| Formula | Space group | Method | Mixing enthalpy with respect to Fmmm Fe3Co3Ni2 and Fmmm Fe3Co3Pt2 [meV/atom] | Isotropic Poisson ratio (VRH) | Polycrystalline longitudinal sound velocity [km s⁻¹] | Polycrystalline transverse sound velocity [km s⁻¹] | Elastic Debye temperature θ_D [K] |
|---|---|---|---|---|---|---|---|
| Fe3Co3NiPt | C2/m | GGA-PBEsol | 16.46 | 0.293 | 5.761 | 3.119 | 459.8 |